Relaxed structures from a DFT study of N on As's site at the perfect screw dislocation in GaAs (F-43m)

They can include metastable forms and reference structures, such as a clean host or a free molecule. Learned potentials proposed many of the starting structures, and made any amorphous part.

The defect in the dipole's cell (As287Ga288N), relaxed in r2SCAN:
576
Lattice="21.2493 -19.6576 2.0034 20.655 19.6576 -2.0062 0 0 16.0337" pbc="T T T"
Ga 30.115 10.221 -0.988
As 27.791 9.435 -0.773
Ga 13.838 6.901 -0.68
As 13.841 9.357 -0.747
As 25.475 6.181 -0.588
Ga 16.157 10.184 -0.594
Ga 23.126 10.259 -0.579
As 16.155 12.638 -0.55
Ga 25.434 13.551 -0.601
As 18.511 6.125 -0.511
Ga 20.821 6.967 -0.501
As 20.812 9.421 -0.534
As 23.117 12.715 -0.51
Ga 18.463 13.478 -0.466
Ga 18.54 3.674 -0.371
As 18.437 15.931 -0.314
Ga 20.735 16.783 -0.29
Ga 33.505 0.13 0.012
Ga 40.699 0.397 0.029
As 20.645 19.232 -0.027
Ga 5.784 0.481 0.113
As 25.722 -3.644 0.378
Ga 14.124 -2.956 0.377
Ga 28.04 -2.813 0.449
As 5.686 2.922 0.384
Ga 35.942 3.555 0.431
As 33.623 2.648 0.58
Ga 8.002 3.699 0.618
As 11.855 -3.886 0.688
As 8.01 6.166 0.731
As 30.422 -6.916 0.84
Ga 11.815 -6.303 0.765
Ga 31.308 6.924 0.871
As 10.338 9.409 0.982
As 31.296 9.386 0.963
As 9.464 -6.98 1.11
As 28.983 6.136 1.149
Ga 10.33 6.947 1.06
Ga 32.727 -6.113 1.21
Ga 28.958 3.677 1.153
Ga 12.669 10.182 1.215
As 32.726 -3.633 1.318
As 12.726 2.786 1.326
Ga 26.622 10.267 1.267
As 15.016 6.096 1.371
Ga 24.302 6.994 1.424
As 17.325 9.38 1.427
As 24.3 9.449 1.407
As 26.621 12.73 1.352
Ga 14.989 13.441 1.449
Ga 7.04 -2.772 1.526
As 26.655 2.914 1.531
Ga 15.029 3.638 1.514
As 21.991 6.157 1.51
Ga 17.332 6.925 1.47
Ga 19.637 10.218 1.472
As 19.627 12.672 1.531
Ga 21.935 13.514 1.521
As 4.741 -3.646 1.583
Ga 35.047 -2.925 1.65
Ga 22.011 3.703 1.639
As 10.711 -0.57 1.657
As 19.711 2.851 1.667
As 21.899 15.966 1.685
Ga 26.746 0.482 1.822
As 24.454 -0.393 1.949
Ga 12.944 0.37 1.912
As 17.505 -0.452 2.015
As 34.89 -0.481 1.973
Ga 2.271 0.434 2.006
Ga 19.798 0.404 1.953
Ga 37.21 0.367 2.034
As 6.953 -0.336 2.097
As 19.998 -16.81 2.292
Ga 22.303 -15.957 2.307
As 22.217 -3.685 2.283
Ga 17.572 -2.904 2.268
Ga 24.526 -2.838 2.319
As 22.284 -13.502 2.442
As 19.932 -6.989 2.437
Ga 22.246 -6.143 2.441
As 15.271 -3.755 2.398
As 37.165 2.809 2.387
Ga 4.53 3.728 2.406
Ga 17.615 -12.764 2.488
Ga 24.596 -12.662 2.516
As 17.619 -10.299 2.537
As 24.598 -10.203 2.545
Ga 19.935 -9.45 2.488
Ga 15.282 -6.21 2.533
As 15.296 -13.622 2.583
As 26.92 -6.901 2.607
As 29.27 -3.621 2.627
Ga 10.612 -2.917 2.607
Ga 12.97 -9.49 2.748
Ga 26.912 -9.358 2.679
As 9.174 3.012 2.721
Ga 32.536 3.604 2.683
As 12.971 -7.038 2.765
Ga 29.254 -6.097 2.793
As 32.478 6.074 2.816
Ga 30.119 10.231 3.017
Ga 9.072 0.606 3.066
As 11.522 6.111 3.134
As 33.924 -7.025 3.21
Ga 8.292 -6.107 3.179
As 30.154 2.982 3.169
Ga 11.523 3.643 3.226
Ga 27.798 6.963 3.2
As 27.796 9.427 3.228
Ga 13.841 6.92 3.335
As 13.833 9.379 3.272
As 8.316 -3.635 3.358
Ga 31.575 -2.961 3.376
As 25.474 6.179 3.417
Ga 16.155 10.186 3.419
Ga 23.122 10.251 3.429
Ga 25.429 13.543 3.398
Ga 25.477 3.731 3.545
As 18.503 6.114 3.498
Ga 20.814 6.958 3.507
As 20.808 9.413 3.474
As 16.15 12.639 3.466
As 23.114 12.707 3.496
Ga 18.459 13.481 3.547
As 36.241 -3.767 3.611
Ga 3.543 -2.837 3.649
As 16.215 2.815 3.58
Ga 18.527 3.659 3.637
Ga 38.533 -2.909 3.719
As 23.18 2.884 3.658
As 18.433 15.935 3.707
Ga 20.73 16.788 3.728
Ga 23.261 0.436 3.914
Ga 29.877 0.721 3.858
As 38.452 -0.458 3.973
As 3.379 -0.398 3.993
As 20.977 -0.426 3.967
As 27.784 -0.406 3.957
Ga 16.264 0.375 3.959
Ga 40.743 0.398 4.015
As 20.632 19.237 4.008
As 13.937 -0.483 4.063
Ga 5.647 0.436 4.077
Ga 33.945 0.385 4.111
As 23.476 -16.774 4.287
Ga 18.821 -16.002 4.328
As 18.74 -3.728 4.285
Ga 21.04 -2.875 4.252
Ga 18.765 -6.184 4.433
As 25.693 -3.652 4.401
Ga 14.079 -2.928 4.383
As 5.707 2.905 4.395
As 18.8 -13.546 4.471
As 25.761 -13.476 4.527
Ga 21.113 -12.702 4.454
As 21.106 -10.245 4.495
Ga 23.421 -9.405 4.532
As 16.456 -7.028 4.521
As 23.412 -6.947 4.474
Ga 28.02 -2.863 4.52
As 31.742 -0.635 4.485
Ga 36.001 3.633 4.454
Ga 14.148 -12.779 4.629
Ga 16.459 -9.484 4.556
Ga 25.728 -6.114 4.568
As 33.691 2.793 4.632
Ga 28.075 -12.655 4.698
As 14.147 -10.324 4.702
As 28.078 -10.203 4.706
As 11.746 -3.668 4.672
Ga 7.995 3.832 4.68
Ga 11.762 -6.155 4.764
As 7.987 6.254 4.757
Ga 30.406 -9.428 4.939
As 30.418 -6.973 4.861
Ga 31.3 6.926 4.883
As 10.34 9.411 4.999
As 31.293 9.388 4.967
As 9.455 -6.96 5.123
Ga 10.334 6.955 5.07
Ga 32.772 -6.309 5.216
As 28.964 6.171 5.188
As 32.812 -3.892 5.313
Ga 28.921 3.726 5.296
Ga 12.669 10.18 5.261
Ga 26.613 10.268 5.264
As 12.72 2.738 5.367
As 15.009 6.083 5.384
Ga 24.299 6.99 5.435
As 17.324 9.374 5.437
As 24.296 9.444 5.413
As 26.607 12.724 5.357
Ga 7.059 -2.813 5.5
Ga 15.027 3.616 5.535
As 21.989 6.152 5.516
Ga 17.328 6.917 5.482
Ga 19.638 10.216 5.482
As 19.629 12.673 5.54
Ga 14.984 13.441 5.469
Ga 21.941 13.517 5.528
As 4.745 -3.661 5.584
Ga 35.086 -2.964 5.623
As 26.62 2.91 5.561
Ga 22.01 3.699 5.649
Ga 9.034 0.555 5.675
As 19.708 2.849 5.671
As 21.91 15.973 5.693
Ga 19.79 0.4 5.923
Ga 26.613 0.471 5.914
As 17.505 -0.461 5.957
As 35.143 -0.514 5.993
As 6.825 -0.392 6.029
As 24.351 -0.401 5.98
Ga 37.386 0.37 6.048
Ga 12.852 0.33 6.127
Ga 2.272 0.434 6.057
As 20.003 -16.812 6.297
Ga 22.306 -15.964 6.311
As 22.197 -3.692 6.298
Ga 17.564 -2.91 6.262
Ga 24.497 -2.843 6.344
As 22.285 -13.509 6.449
As 15.265 -3.763 6.377
As 37.197 2.808 6.393
Ga 4.528 3.727 6.39
Ga 17.634 -12.736 6.5
Ga 24.596 -12.668 6.525
Ga 19.938 -9.443 6.5
As 19.925 -6.987 6.452
Ga 15.281 -6.218 6.527
Ga 22.236 -6.147 6.456
As 15.32 -13.569 6.605
As 17.625 -10.28 6.551
As 24.588 -10.214 6.553
As 26.899 -6.939 6.613
As 29.233 -3.686 6.636
Ga 12.966 -9.489 6.722
Ga 26.907 -9.395 6.683
As 12.963 -7.034 6.711
As 9.168 2.871 6.655
Ga 29.225 -6.143 6.799
Ga 10.612 -3.018 6.819
Ga 32.441 3.633 6.756
As 32.466 6.097 6.833
As 31.669 -0.645 7.005
Ga 30.114 10.227 7.027
As 10.697 -0.592 7.078
As 11.507 6.108 7.142
Ga 8.272 -6.116 7.196
Ga 31.579 -3.074 7.219
As 30.114 2.865 7.229
Ga 11.479 3.644 7.204
Ga 27.768 7.018 7.216
As 27.781 9.461 7.234
As 33.917 -7.03 7.288
Ga 13.836 6.906 7.349
As 13.835 9.364 7.296
As 8.274 -3.658 7.396
As 25.463 6.182 7.43
Ga 16.155 10.182 7.429
Ga 23.129 10.257 7.438
Ga 25.436 13.547 7.412
As 18.514 6.122 7.508
Ga 20.825 6.962 7.518
As 20.815 9.417 7.483
As 16.15 12.635 7.478
As 23.118 12.713 7.507
As 36.218 -3.767 7.636
As 16.243 2.818 7.597
Ga 18.543 3.67 7.649
Ga 25.468 3.732 7.581
Ga 18.458 13.478 7.556
Ga 38.514 -2.911 7.739
Ga 3.558 -2.829 7.654
As 23.166 2.886 7.676
As 18.43 15.931 7.716
Ga 20.729 16.784 7.734
As 27.739 -0.417 7.924
Ga 33.824 0.307 7.928
Ga 23.186 0.437 7.945
As 3.473 -0.385 8.016
As 20.906 -0.425 7.986
Ga 16.436 0.381 7.963
As 20.633 19.232 8.017
As 14.192 -0.504 8.05
As 38.444 -0.466 8.052
Ga 40.724 0.396 8.059
Ga 5.779 0.481 8.135
Ga 29.93 0.572 8.229
As 23.471 -16.771 8.301
Ga 18.84 -15.993 8.34
As 18.72 -3.724 8.295
Ga 21.02 -2.874 8.265
Ga 18.753 -6.179 8.446
As 25.68 -3.668 8.401
Ga 14.126 -2.955 8.393
As 5.685 2.923 8.405
Ga 35.977 3.604 8.445
As 18.81 -13.541 8.479
As 25.763 -13.475 8.54
Ga 21.12 -12.7 8.462
As 21.108 -10.246 8.504
Ga 23.42 -9.408 8.544
As 16.442 -7.017 8.534
As 23.407 -6.954 8.483
Ga 27.989 -2.833 8.511
Ga 14.137 -12.75 8.646
Ga 16.45 -9.474 8.569
Ga 25.72 -6.121 8.576
As 33.667 2.731 8.606
Ga 8.002 3.7 8.639
Ga 28.07 -12.634 8.744
As 14.128 -10.287 8.712
As 28.076 -10.186 8.734
As 11.857 -3.884 8.703
Ga 11.817 -6.3 8.781
As 8.01 6.168 8.753
As 30.406 -6.957 8.872
Ga 31.294 6.954 8.899
Ga 30.409 -9.415 8.955
As 10.337 9.415 9.011
As 31.298 9.41 8.982
As 9.465 -6.975 9.124
Ga 10.33 6.951 9.084
Ga 32.718 -6.165 9.242
Ga 28.948 3.827 9.228
As 28.947 6.248 9.184
As 32.7 -3.702 9.343
As 12.728 2.787 9.346
Ga 12.657 10.217 9.257
Ga 26.621 10.274 9.289
As 15.019 6.096 9.393
Ga 24.305 6.998 9.449
As 17.327 9.38 9.448
As 24.301 9.452 9.426
As 26.623 12.734 9.369
Ga 7.042 -2.772 9.542
Ga 15.032 3.637 9.534
As 21.994 6.155 9.531
Ga 17.335 6.925 9.49
Ga 19.64 10.217 9.49
As 19.627 12.671 9.55
Ga 14.974 13.462 9.467
Ga 21.936 13.513 9.538
As 4.743 -3.649 9.6
Ga 35.023 -2.93 9.626
As 26.662 2.901 9.552
As 10.714 -0.568 9.672
As 19.712 2.85 9.692
Ga 22.013 3.701 9.671
As 21.897 15.965 9.704
Ga 12.949 0.371 9.93
Ga 26.594 0.433 9.888
As 17.503 -0.452 10.041
As 34.868 -0.498 9.993
As 24.328 -0.399 9.979
Ga 2.262 0.434 10.037
Ga 19.793 0.404 9.991
As 6.955 -0.336 10.114
Ga 37.188 0.356 10.056
As 20.006 -16.81 10.313
Ga 22.308 -15.956 10.327
As 22.196 -3.694 10.302
Ga 17.573 -2.904 10.29
Ga 24.496 -2.837 10.344
As 15.272 -3.752 10.416
As 37.163 2.804 10.4
Ga 4.531 3.733 10.427
As 22.285 -13.501 10.461
Ga 17.629 -12.746 10.505
Ga 24.596 -12.662 10.534
Ga 19.937 -9.446 10.507
As 19.925 -6.99 10.457
Ga 22.235 -6.146 10.463
As 15.313 -13.587 10.6
As 17.623 -10.287 10.555
As 24.594 -10.205 10.564
As 26.91 -6.905 10.623
Ga 15.284 -6.206 10.552
As 29.259 -3.62 10.616
Ga 10.616 -2.916 10.624
Ga 26.907 -9.358 10.697
Ga 30.099 0.581 10.726
As 9.176 3.014 10.739
Ga 32.479 3.642 10.734
Ga 12.972 -9.478 10.767
As 12.974 -7.028 10.783
Ga 29.234 -6.078 10.802
As 32.487 6.104 10.827
Ga 30.121 10.244 11.041
Ga 9.075 0.607 11.082
As 30.137 2.986 11.149
Ga 8.295 -6.104 11.195
Ga 11.524 3.646 11.245
As 11.524 6.114 11.154
As 33.897 -6.979 11.28
Ga 31.547 -2.786 11.327
Ga 27.791 7.002 11.251
As 13.833 9.39 11.293
As 27.793 9.456 11.263
As 8.319 -3.633 11.374
As 25.476 6.185 11.441
Ga 13.841 6.928 11.354
Ga 16.154 10.199 11.435
Ga 23.125 10.252 11.448
Ga 25.432 13.54 11.419
Ga 25.497 3.73 11.546
As 18.506 6.114 11.517
Ga 20.818 6.958 11.527
As 20.811 9.413 11.492
As 16.143 12.654 11.481
As 23.116 12.706 11.514
As 36.201 -3.748 11.623
As 16.219 2.813 11.599
Ga 18.454 13.487 11.561
Ga 38.496 -2.902 11.738
Ga 3.543 -2.841 11.667
As 23.194 2.888 11.688
Ga 18.53 3.659 11.659
As 18.417 15.941 11.719
Ga 20.718 16.789 11.743
As 27.936 -0.302 11.827
As 38.382 -0.456 12.028
As 3.382 -0.4 12.015
As 20.977 -0.421 12.014
Ga 16.267 0.374 11.984
Ga 23.26 0.44 11.98
As 20.621 19.237 12.023
As 13.939 -0.481 12.084
Ga 33.688 0.27 12.113
Ga 5.649 0.438 12.095
Ga 40.691 0.395 12.052
As 23.476 -16.772 12.31
Ga 18.818 -16.004 12.345
As 18.743 -3.725 12.308
Ga 21.043 -2.871 12.279
As 31.439 -0.568 12.315
As 25.715 -3.625 12.4
Ga 14.082 -2.926 12.403
As 5.709 2.908 12.413
As 18.803 -13.546 12.488
As 25.765 -13.468 12.546
Ga 21.115 -12.698 12.474
As 21.111 -10.24 12.513
As 16.459 -7.021 12.541
As 23.424 -6.935 12.491
Ga 18.768 -6.179 12.455
Ga 28.019 -2.721 12.461
Ga 35.971 3.612 12.461
Ga 14.154 -12.761 12.648
Ga 16.464 -9.475 12.577
Ga 23.426 -9.394 12.552
Ga 25.74 -6.082 12.583
As 33.676 2.743 12.615
Ga 28.078 -12.64 12.718
As 14.153 -10.31 12.72
As 28.085 -10.183 12.724
As 11.748 -3.664 12.691
Ga 7.997 3.838 12.696
Ga 11.765 -6.149 12.784
As 7.99 6.261 12.773
As 30.422 -6.923 12.871
Ga 31.303 6.933 12.896
Ga 30.408 -9.384 12.958
As 10.342 9.431 13.01
As 31.298 9.394 12.986
As 9.457 -6.951 13.144
Ga 10.335 6.97 13.085
Ga 28.98 3.686 13.227
As 28.982 6.149 13.205
Ga 32.738 -6.139 13.272
Ga 12.664 10.215 13.269
Ga 26.615 10.271 13.3
As 32.719 -3.692 13.376
As 12.72 2.737 13.383
As 15.012 6.079 13.394
As 17.325 9.378 13.448
As 24.298 9.446 13.435
As 26.607 12.726 13.385
Ga 7.061 -2.814 13.516
Ga 15.027 3.614 13.549
As 21.991 6.156 13.538
Ga 17.328 6.92 13.496
Ga 24.302 6.992 13.452
Ga 19.639 10.219 13.496
Ga 14.98 13.469 13.485
Ga 21.942 13.518 13.543
As 4.749 -3.664 13.601
Ga 35.03 -2.933 13.636
As 26.668 2.92 13.561
As 19.631 12.675 13.551
Ga 9.037 0.556 13.689
As 19.714 2.851 13.694
Ga 22.015 3.703 13.665
As 21.91 15.973 13.702
Ga 26.8 0.478 13.836
As 17.51 -0.459 13.987
As 34.938 -0.508 14.05
As 6.83 -0.392 14.044
As 24.486 -0.375 13.999
Ga 19.796 0.402 13.962
Ga 12.849 0.33 14.145
Ga 2.265 0.436 14.071
Ga 37.219 0.351 14.093
As 19.993 -16.81 14.319
Ga 22.3 -15.96 14.331
As 22.223 -3.677 14.316
Ga 17.567 -2.907 14.284
Ga 24.53 -2.82 14.345
As 15.268 -3.76 14.398
As 37.165 2.798 14.409
Ga 4.528 3.731 14.405
As 22.29 -13.501 14.467
Ga 17.629 -12.741 14.515
Ga 24.604 -12.649 14.543
Ga 19.941 -9.438 14.518
As 19.936 -6.98 14.47
Ga 15.283 -6.215 14.546
Ga 22.249 -6.135 14.471
As 15.317 -13.582 14.616
As 17.628 -10.281 14.568
As 24.609 -10.188 14.57
As 26.952 -6.873 14.622
As 29.341 -3.515 14.606
Ga 12.97 -9.485 14.741
Ga 26.931 -9.344 14.697
As 12.966 -7.03 14.731
As 9.169 2.871 14.669
Ga 32.522 3.632 14.716
Ga 29.283 -6.003 14.799
Ga 10.611 -3.018 14.838
As 32.482 6.093 14.839
As 10.695 -0.592 15.096
Ga 8.273 -6.114 15.218
As 30.216 2.804 15.158
Ga 11.478 3.645 15.218
As 11.508 6.109 15.152
Ga 27.795 6.981 15.231
As 33.911 -6.986 15.291
Ga 31.638 -2.548 15.329
As 8.274 -3.657 15.415
Ga 30.324 0.359 15.452
As 36.199 -3.74 15.648
As 16.241 2.818 15.612
Ga 25.482 3.73 15.553
Ga 3.559 -2.83 15.667
As 23.183 2.885 15.688
Ga 38.497 -2.908 15.754
N 31.784 -0.689 15.844
As 28.008 -0.378 15.924
Ga 23.269 0.436 15.948
As 38.41 -0.461 16.047
As 3.479 -0.385 16.023
As 20.964 -0.416 16.005
Ga 16.428 0.382 15.98
As 14.187 -0.505 16.068
As 23.47 -16.769 16.317
As 18.734 -3.717 16.312
Ga 21.038 -2.865 16.279
Ga 18.815 -16.003 16.358
As 18.803 -13.547 16.495
Ga 21.115 -12.7 16.478
As 21.114 -10.243 16.519
As 23.429 -6.94 16.497
Ga 18.76 -6.174 16.461
As 25.767 -13.468 16.555
Ga 16.454 -9.473 16.585
Ga 23.429 -9.398 16.558
As 16.448 -7.015 16.55
Ga 25.749 -6.102 16.583
Ga 14.147 -12.752 16.658
As 14.134 -10.29 16.728
As 28.085 -10.168 16.746
Ga 28.074 -12.621 16.758
Ga 30.415 -9.386 16.963
